Within DFT-PBEsol, Sr2Sb2O2Se3 (space group C2/m, #12) is found to have an E_f of -1.56 eV atom⁻¹.
Sn6Se2S3 (space group C2, #5) was studied in PET-OMAD-S (machine-learned potential), where its E_f equals -0.34 eV atom⁻¹.
Within r2SCAN+rVV10, Li2OsCl6 (space group R-3, #148) is found to have an E_f of -1.32 eV atom⁻¹.
Within SevenNet-l3i5 (machine-learned potential), Cu2HgSnTe4 (space group I-42m) is found to have an E_f of -0.17 eV atom⁻¹.
Within optB86b-vdW, a free-standing 2D crystal of VSn2S6 (space group R-3, #148) (1 layer) (remark: doubtful: it includes the strain energy of another functional's geometry) is found to have an E_f of -0.55 eV atom⁻¹.
Within SevenNet-0 (machine-learned potential), Sc2Mn3Cd4 (space group Fmmm, #69) (remark: doubtful: it relaxed to a cell whose proportions differ from the given one's by over 8%) is found to have an E_f of -0.07 eV atom⁻¹.
BaCuAuP4 (space group Fdd2) was studied in DFT-r2SCAN, where its E_f equals -0.48 eV atom⁻¹.
Ni2MoGe3 (space group Pmc21) was studied in BEEF-vdW (remark: doubtful: it includes the strain energy of another functional's geometry), where its E_f equals -0.20 eV atom⁻¹.
Within DFT-r2SCAN, Fe12CoNi3 (space group Pm-3m, #221) is found to have an E_f of -0.07 eV atom⁻¹.
Lu2Cu2Co2AsP3 (space group C2, #5) was studied in SOGGA (remark: doubtful: it includes the strain energy of another functional's geometry), where its E_f equals -0.79 eV atom⁻¹.
Sn8As6SeS (space group Immm) was studied in optPBE-vdW (remark: doubtful: it includes the strain energy of another functional's geometry), where its E_f equals -0.13 eV atom⁻¹.
Within DFT-r2SCAN, MgLa2Y (space group P4mm, #99) is found to have an E_f of -0.04 eV atom⁻¹.
Within DFT-r2SCAN, Ni6Si7Ge (space group Pm, #6) is found to have an E_f of -0.33 eV atom⁻¹.
B4P2AsSb (space group R3m, #160) was studied in r2SCAN+D4, where its E_f equals -0.09 eV atom⁻¹.
RbNaCuAs (space group Ama2, #40) was studied in DFT-PBEsol, where its E_f equals -0.25 eV atom⁻¹.
Cs2AgNbS4 (space group Fddd, #70) was studied in PET-MAD-S 1.6+D3(BJ) (machine-learned potential), where its E_f equals -1.29 eV atom⁻¹.
PtCu5Zn6 (space group Immm, #71) was studied in DFT-HSE06 (remark: doubtful: it includes the strain energy of another functional's geometry), where its E_f equals -0.21 eV atom⁻¹.
Within DFT-PBEsol, VRuGa (space group I4mm, #107) is found to have an E_f of -0.36 eV atom⁻¹.
CaLa3Pt2Si2 (space group Pm, #6) was studied in DFT-PBEsol, where its E_f equals -0.87 eV atom⁻¹.
Within BLYP, Mn2AlGa5 (space group C222) (remark: doubtful: it includes the strain energy of another functional's geometry) is found to have an E_f of 0.11 eV atom⁻¹.
HgS (space group Pmmn) was studied in DFT-PBEsol, where its E_f equals -0.11 eV atom⁻¹. Experimentally, HgS (cinnabar, P3121) has a formation enthalpy of -13.9 kcal/mol (red form).
Within HSE06+D3(BJ), Bi2In2Te5S (space group Pm, #6) is found to have an E_f of -0.34 eV atom⁻¹.
Within DFT-PBEsol, SrMnNiGe2 (space group I-4m2, #119) is found to have an E_f of -0.42 eV atom⁻¹.
Ba5CaAs6 (space group Amm2, #38) was studied in DFT-r2SCAN, where its E_f equals -1.29 eV atom⁻¹.
Within MACE-MPA-0 (machine-learned potential), HfAu4Hg (space group C2/m, #12) (remark: doubtful: it relaxed to a cell whose proportions differ from the given one's by over 8%) is found to have an E_f of -0.27 eV atom⁻¹.
Within DFT-HSE06, Pt3Cu4 (space group I4/mmm, #139) (remark: doubtful: it includes the strain energy of another functional's geometry) is found to have an E_f of -0.15 eV atom⁻¹.
RbSc5Te8 (space group C2/m, #12) was studied in DFT-PBEsol, where its E_f equals -1.25 eV atom⁻¹.
Ag3AsSe4 (space group Pmn21) was studied in DFT-r2SCAN, where its E_f equals -0.11 eV atom⁻¹.
Within DFT (LDA), Mg2PdAu6 (space group C2/m, #12) (remark: doubtful: it includes the strain energy of another functional's geometry) is found to have an E_f of -0.40 eV atom⁻¹.
Within DFT-r2SCAN, IrRhGe4 (space group I41/amd) is found to have an E_f of -0.24 eV atom⁻¹.
ZrTiTe6 (space group P-1) was studied in DFT-r2SCAN (remark: doubtful: it includes the strain energy of another functional's geometry), where its E_f equals -0.68 eV atom⁻¹.
Within DFT-PBEsol, MgZnSiGeO6 (space group Cm, #8) is found to have an E_f of -2.12 eV atom⁻¹.